{"formula": "TiSi2", "sg": "No. 70", "case": "dissolved Pd, rich limits set by the pure elements or spontaneous vacancies, ignoring other compounds", "xc": "r²SCAN", "remark": "this method missed its lab check; this route is in doubt", "equilibrium activation energy of diffusion by Si vacancies, from its most stable site (Ti-rich) [eV]": 2.02, "equilibrium activation energy of diffusion by Si vacancies, from its most stable site (Si-rich) [eV]": 3.85}